Computed values

Ag₃Cu₂NiIn₂ [R3m], under 5 GPa pressure
functional: DFT-r2SCAN
change in cell volume: -3.904 %

SrFe2Se6 [P-31m], at 0.5 GPa
functional: DFT-PBEsol
change in cell volume: -0.915 %

Zr4SiN5 [R-3m], at 6 GPa
functional: DFT-r2SCAN
change in cell volume: -2.329 %

PbPr₂Sc₂O₇ [I4/mmm], under 2 GPa pressure
functional: DFT-PBEsol
change in cell volume: -1.315 %

Ba₄Zr₃O₁₀ [I4/mmm], under 12 GPa pressure
functional: DFT-r2SCAN
change in cell volume: -7.023 %

W₃GaC₂ [P6₃/mmc], under 8 GPa pressure
functional: DFT-r2SCAN
change in cell volume: -2.811 %

Nb₃Si₅C₈ [P3m1], under 2 GPa pressure
functional: DFT-r2SCAN
change in cell volume: -0.952 %

SrMg₂InGe [I4mm], under 4.5 GPa pressure
functional: DFT-r2SCAN
change in cell volume: -7.960 %

GeCl₃ [R3̄], under 4 GPa pressure
functional: HSE06+D3
change in cell volume: -25.17 %

3R graphite (carbon), under 8 GPa pressure
functional: r²SCAN+rVV10
change in cell volume: -11.00 %

Fe₃Sn₂ [R3̄m], under 6 GPa pressure
functional: DFT-PBEsol
change in cell volume: -4.728 %

CoPd [R-3m], at 9 GPa
functional: DFT-PBEsol
change in cell volume: -3.740 %

tetrataenite (FeNi), under 8 GPa pressure
functional: DFT-PBEsol
change in cell volume: -3.489 %

TiNb₃S₄Se₄ [P3m1], under 4.5 GPa pressure
functional: r²SCAN+D3(BJ)
change in cell volume: -7.998 %

CuTiNS [R3̄m], under 4 GPa pressure
functional: DFT-r2SCAN
change in cell volume: -2.589 %

Pd₆Si [P4/mmm], under 2 GPa pressure
functional: DFT-r2SCAN
change in cell volume: -1.090 %

KCN [R3m], at 20 GPa
functional: DFT-HSE06
change in cell volume: -34.13 %

Ti₃Nb₂V₂N₇ [R3m], under 10 GPa pressure
functional: DFT-r2SCAN
change in cell volume: -2.971 %

NaNdO₂ [R3̄m], under 6 GPa pressure
functional: DFT-PBEsol
change in cell volume: -6.787 %

La₃Ni₂N₆ [I4/mmm], under 3 GPa pressure
functional: DFT-r2SCAN
change in cell volume: -1.740 %

Nb₄Ta₃Mo₂ [P3̄m1], under 2 GPa pressure
functional: DFT-r2SCAN
change in cell volume: -0.965 %

tetrabromogermane [I4̄2m], under 6 GPa pressure
functional: HSE06+D3
change in cell volume: -33.24 %

Ga₅Al₃Te₃Se₅ [P3m1], under 2 GPa pressure
functional: HSE06+D3
change in cell volume: -7.335 %

Fe₃CoAl₄ [P4/mmm], under 2 GPa pressure
functional: DFT-PBEsol
change in cell volume: -1.009 %